Crystal & Symmetry & Case & Theory & Result \\
\hline
Sn$_{2}$SiGeO$_{8}$ & Pmmm, No. 47 & (001) plane strained biaxially by +1%, remaining dimensions unchanged & HSE06@PBE & calculated smallest direct gap 2.672 eV \\
MoNbTe$_{4}$ & P$\bar{6}$m2, No. 187 & - & rVV10 & volume 27.4 Å³/atom \\
K$_{3}$Ta$_{2}$NbO$_{9}$ & P4/mmm, No. 123 & (110)-plane biaxial strain: -1% & vdW-DF & calculated smallest direct gap 2.280 eV \\
SnGeRhVS$_{6}$ & - & two-dimensional structure & MACE-MPA-0 (machine-learned potential) & energy of formation -0.46 eV/atom \\